Calculated properties

* Cu3SbS4 [Pmn21], r2SCAN structure, axes c < b < a: PBEsol + Boltzmann transport with a constant mean free path (remark: not checked against measurements; its Fermi surface is small, so slight doping could change this greatly; it has a gap, or nearly one, in some functional, so may be no metal) Δρ⊥/ρ0 (orbital, averaged over three axes, Bλ = 100 T·nm) 2.9 %, Δρ⊥/ρ0 (orbital, averaged over three axes, Bλ = 1000 T·nm) 120 %, orbital contribution to the longitudinal magnetoresistance at Bλ = 100 T nm, averaged over x, y and z 0.39 %, orbital contribution to the longitudinal magnetoresistance at Bλ = 1000 T nm, averaged over x, y and z 2.2 %
* copper tin telluride Cu2SnTe3 [Imm2], r2SCAN structure, axes a < c < b: PBEsol + Boltzmann transport with a constant mean free path (remark: not checked against measurements; without dispersion, so weakly bound layers or chains may lie too far apart; it has a gap, or nearly one, in some functional, so may be no metal) Δρ⊥/ρ0 (orbital, averaged over three axes, Bλ = 100 T·nm) 3.2 %, Δρ⊥/ρ0 (orbital, averaged over three axes, Bλ = 1000 T·nm) 120 %, orbital contribution to the longitudinal magnetoresistance at Bλ = 100 T nm, averaged over x, y and z 0.97 %, orbital contribution to the longitudinal magnetoresistance at Bλ = 1000 T nm, averaged over x, y and z 13 %
* BaNi2Ge2 [I4/mmm], r2SCAN structure: PBEsol + Boltzmann transport with a constant mean free path (remark: not checked against measurements) Δρ⊥/ρ0 (orbital, averaged over three axes, Bλ = 100 T·nm) 1.1 %, Δρ⊥/ρ0 (orbital, averaged over three axes, Bλ = 1000 T·nm) 29 %, orbital contribution to the longitudinal magnetoresistance at Bλ = 100 T nm, averaged over x, y and z 0.47 %, orbital contribution to the longitudinal magnetoresistance at Bλ = 1000 T nm, averaged over x, y and z 7.4 %
* ScPtIn intermetallic [P-62m], r2SCAN structure: LAK + Boltzmann transport with a constant mean free path (remark: not checked against measurements) Δρ⊥/ρ0 (orbital, averaged over three axes, Bλ = 100 T·nm) 1.2 %, Δρ⊥/ρ0 (orbital, averaged over three axes, Bλ = 1000 T·nm) 25 %, orbital contribution to the longitudinal magnetoresistance at Bλ = 100 T nm, averaged over x, y and z 0.52 %, orbital contribution to the longitudinal magnetoresistance at Bλ = 1000 T nm, averaged over x, y and z 8.9 %
* HgTl intermetallic [Pm-3m], r2SCAN structure: r2SCAN + SOC + Boltzmann transport with a constant mean free path (remark: not checked against measurements) Δρ⊥/ρ0 (orbital, averaged over three axes, Bλ = 100 T·nm) 0.45 %, Δρ⊥/ρ0 (orbital, averaged over three axes, Bλ = 1000 T·nm) 15 %, orbital contribution to the longitudinal magnetoresistance at Bλ = 100 T nm, averaged over x, y and z 0.20 %, orbital contribution to the longitudinal magnetoresistance at Bλ = 1000 T nm, averaged over x, y and z 5.4 %
* strontium nickel germanide SrNi3Ge2 [P63/mmc], r2SCAN structure: LAK + Boltzmann transport with a constant mean free path (remark: not checked against measurements) Δρ⊥/ρ0 (orbital, averaged over three axes, Bλ = 100 T·nm) 2.0 %, Δρ⊥/ρ0 (orbital, averaged over three axes, Bλ = 1000 T·nm) 44 %, orbital contribution to the longitudinal magnetoresistance at Bλ = 100 T nm, averaged over x, y and z 1.1 %, orbital contribution to the longitudinal magnetoresistance at Bλ = 1000 T nm, averaged over x, y and z 9.7 %
* CaGa4 [I4/mmm], r2SCAN structure: PBEsol + Boltzmann transport with a constant mean free path (remark: not checked against measurements) Δρ⊥/ρ0 (orbital, averaged over three axes, Bλ = 100 T·nm) 4.7 %, Δρ⊥/ρ0 (orbital, averaged over three axes, Bλ = 1000 T·nm) 81 %, orbital contribution to the longitudinal magnetoresistance at Bλ = 100 T nm, averaged over x, y and z 2.4 %, orbital contribution to the longitudinal magnetoresistance at Bλ = 1000 T nm, averaged over x, y and z 29 %
* Y3Zn11 intermetallic [Immm], r2SCAN structure, axes a < b < c: r2SCAN + Boltzmann transport with a constant mean free path (remark: not checked against measurements) Δρ⊥/ρ0 (orbital, averaged over three axes, Bλ = 100 T·nm) 3.6 %, Δρ⊥/ρ0 (orbital, averaged over three axes, Bλ = 1000 T·nm) 82 %, orbital contribution to the longitudinal magnetoresistance at Bλ = 100 T nm, averaged over x, y and z 1.6 %, orbital contribution to the longitudinal magnetoresistance at Bλ = 1000 T nm, averaged over x, y and z 27 %